Simulation summary

r²SCAN+rVV10 predicts that CF2 on hydroxylated monoclinic HfO2(001) with 7.6 bridging OH per nm² (non-dissociative adsorption, θ = 0.95 nm⁻²) (remark: at best metastable, as a reacted form is lower in r2SCAN+rVV10) has a slab deformation energy of 1.04 eV, a deformation energy of the adsorbate of 0.28 eV, an interaction energy of the deformed adsorbate and surface of -2.85 eV, an E_ads,nl (nonlocal dispersion part of the adsorption energy) of -0.22 eV, a zero-point vibrational energy difference upon adsorption of 0.10 eV and a highest harmonic wavenumber of the adsorbate of 1081 1/cm.